{"compound": "BeZn3S4", "space_group": "P-43m", "method": "r²SCAN", "direction-averaged hole mass m_h (harmonic mean) [m_0]": 0.479}
{"compound": "Na2Li2Zn2SeS3", "space_group": "Cm", "method": "r²SCAN", "remark": "doubtful", "direction-averaged hole mass m_h (harmonic mean) [m_0]": 0.793}
{"compound": "GaLiC", "space_group": "No. 216", "method": "WC", "direction-averaged hole mass m_h (harmonic mean) [m_0]": 0.261, "Voigt–Reuss–Hill shear modulus [GPa]": 121.4, "Hill Young's modulus E_H [GPa]": 277.4, "second-order elastic constant C11 [GPa]": 329.6, "second-order elastic constant C12 [GPa]": 29.28}
{"compound": "Ba2SnI6", "space_group": "C2/m", "method": "r2SCAN+rVV10", "remark": "doubtful", "direction-averaged hole mass m_h (harmonic mean) [m_0]": 1.390}
{"compound": "Ca4SrS5", "space_group": "No. 12", "method": "GGA-PBEsol", "direction-averaged hole mass m_h (harmonic mean) [m_0]": 0.476}
{"compound": "ZnSr2TeO6", "space_group": "No. 12", "method": "SG4", "remark": "doubtful", "direction-averaged hole mass m_h (harmonic mean) [m_0]": 1.238}
{"compound": "InScK2Cl6", "space_group": "No. 148", "method": "r2SCAN+rVV10", "remark": "doubtful", "direction-averaged hole mass m_h (harmonic mean) [m_0]": 1.104}
{"compound": "HgSbOSe", "space_group": "C2", "method": "LDA", "direction-averaged hole mass m_h (harmonic mean) [m_0]": 0.605}